First-principles data

compound & case & functional & remark & binding energy to a neighboring Mo vacancy (positive = attractive) [eV] \\
\hline
Sb substituting for Mo in amorphous Mo$_2$C & mean over sites & RPBE on r2SCAN geometries & not checked against measurements; a learned potential made the glass; some hops differ from the host atom's; sites were chosen for an easy hop of the host's atom & 0.59 \\